First-principles data

When a Zn interstitial defect (Znᵢ) in zinc-blende cadmium monosulfide in F4̄3m (with the pure elements as reservoirs) is calculated with rev-vdW-DF2 with HSE06 band edges (remark: a lower state may be missing; not checked against measurements), the ΔHf (EF = E_VBM + Eg/2) is 0.17 eV and the favoured charge state with the Fermi energy at the middle of the band gap is 2 e.
We ran r2SCAN+rVV10//rev-vdW-DF2 on RuO(PhEt) adsorbed on Ru(10-11) (PhEt: ethylbenzene) (remark: the same calculation in rev-vdW-DF2 missed its lab check) and found that its ΔE_form (ref. Ru(s), CH₄(g), H₂O(g), H₂(g)) is 5.99 eV.
We ran transition-state theory on RPBE//r2SCAN+rVV10 on the reaction SiCl2(g) + Cl* → SiCl3* (insertion in a surface bond) at a surface Si atom on Cl-terminated Si(110) (1.25 nm² cell) (remark: not checked against measurements; includes the strain of a crowded layer) and found that its log10 r (r in s⁻¹ per free site), from the gas phase at 1 Torr and 400 °C is -14.1, its log10 r (r in s⁻¹ per free site), from the gas phase at 1 Torr and 600 °C is -10.6, its log10 r (r in s⁻¹ per free site), from the gas phase at 1 Torr and 800 °C is -8.4 and its log10 r (r in s⁻¹ per free site), from the gas phase at 1 Torr and 1000 °C is -6.8.
When a supported Mo_6 cluster on a single layer of WS₂ (unreacted with the surface) is calculated with r2SCAN+rVV10 (remark: this method missed its lab check; the program warned about an electronic state), the energy of the heaped or upright form less the flat-lying form is -2.44 eV.
When an O vacancy near the interface of amorphous Al2O3 on amorphous InGaZnO4 (1.6 Å into the amorphous InGaZnO4 from interface 2, total charge +1, reaction: H in the O vacancy → the vacancy + H on a nearby anion) is calculated with r2SCAN + transition-state theory with a kT/h prefactor (remark: one path at one site in one model; the products have a lower arrangement; not checked against measurements), the log10 of the backward rate constant in s⁻¹, including ZPE correction, at 125 °C is 4.7 and the log10 of the backward rate constant in s⁻¹, including ZPE correction, at 400 °C is 8.3.
When a free-standing ZrO₂ slab (parent phase: polar orthorhombic Pca21, orientation: (011), cation layers: 8) (polar axis c, 1×2 cell, with 1 × (F⁻ added on the positive face and O replaced by F on the negative face) per 76 Å² cell) is calculated with LDA on r2SCAN+rVV10 geometries (remark: not checked against measurements), the total energy of the corresponding bulk phase relative to the bulk m-phase (P21/c) is 40.1 meV per cation.
We ran HSE06 on a Na interstitial defect (Naᵢ) in alpha-quartz silicon(IV) oxide in P3₂21 (charge 0, spin 1/2, about C1 symmetry) (remark: this charge is never the stable one) and found that its total sodium spin population is 0.00 electrons, its total oxygen spin population is 0.41 electrons and its total silicon spin population is 0.59 electrons.
When cobalt disilicide in Fm3̄m (fluorite-type structure, in compression along [111], other stresses relaxed) is calculated with r²SCAN, the ε_trans along [11̄0] at ε_axial = −0.8% is 0.2 %, the ε_trans along [11̄0] at ε_axial = −2% is 0.6 %, the ε_trans along [11̄0] at ε_axial = −4% is 1.1 % and the ε_trans along [11̄0] at ε_axial = −6% is 1.7 %.
We ran ωB97M-V//ωB97X-D3(BJ) on the gas-phase association complex of MoCl₅ and Si(OH)(CH₃)(OSiH₃)₂ preceding formation of Mo(OSi(CH₃)(OSiH₃)₂)Cl₄ with loss of HCl (doublet; second reactant: a molecular model of a silanol beside a methyl; surface modeled: a low-k organosilicate) (remark: not checked against measurements) and found that its H_rel (298 K, separated reactants as zero) is -72.3 kJ mol⁻¹.
We ran rev-vdW-DF2 on Rh(EtCp)(chd) adsorbed on Rh(111) precovered with 10.2 H per nm² (1.57 nm² cell, chd: 1,3-cyclohexadiene) and found that its closest C(ads)–Rh(surf) contact is 2.31 Å, its longest C-C bond length in the adsorbate is 1.54 Å and its maximum Rh-C bond length within the adsorbate is 2.38 Å.
We ran PBEsol + Landauer transport on the D023 Al3Zr(114) / 2.6 O atoms per nm² / D023 Al3Zr(114) junction (listed from the bottom up, close-packed rows parallel, the two leads aligned) (remark: the same calculation in r2SCAN missed its lab check on sharp joins of pure metals; an idealized interface) and found that its specific resistance (resistance × area) is 1.36 fΩ m², its 1 − T̄ (T̄ = mean electron transmission probability) is 34.5 % and its Landauer conductance per unit area is 0.2533 ×10¹⁵ S/m².
When an N atom (bonded to 2 C and Sn, and to Al of the surface; N-C 1.47 Å, N-Sn 2.24 Å, N-surface Al 2.08 Å) of intact adsorbed Sn(NMe2)4 on bare NiAl(110) (coverage 1.08 per nm²) is calculated with PBEsol ΔSCF on r2SCAN+rVV10 geometries (remark: its lab check passed, but had no case like this; partly dissociated, with a bond stretched by over 18%), the binding energy of the N 1s photoemission line (zero at the Fermi level, calibrated using one measured line) is 398.81 eV.